Simulation summary

Crystal & Space group & Functional & Result \\
\hline
Ba8Sr7WO4(O2)14 & P1 & r²SCAN & enthalpy of formation -2.06 eV/atom \\
triclinic K$_{2}$Cd(SeO$_{4}$)$_{2}$·2H$_{2}$O & P$\bar{1}$, #2 & r²SCAN & D$_{calc}$ 3.42 g cm⁻³; decomposition energy (negative if stable) -13 meV/atom; cohesive energy E$_{c}$ 3.63 eV/atom \\
rhombohedral Ca$_{2}$Al$_{3}$Si & R$\bar{3}$m, #166 & r²SCAN & D$_{calc}$ 2.60 g cm⁻³; decomposition energy (negative if stable) 33 meV/atom; cohesive energy E$_{c}$ 3.64 eV/atom; DOS at E$_{F}$ 0.38 per eV per atom \\
orthorhombic YPdAg$_{2}$ & Pmmn, #59 & r²SCAN & bulk modulus K 100 GPa \\